DFT results

Within DFT-r2SCAN, SrBiCuS3 (space group Pnma, orthorhombic) is found to have an elastic stiffness constant C11 of 72.2 GPa, an elastic stiffness constant C12 of 29.1 GPa, an elastic stiffness constant C13 of 36.0 GPa, an elastic stiffness constant C22 of 122 GPa, an elastic stiffness constant C23 of 40.1 GPa and an elastic stiffness constant C33 of 75.1 GPa.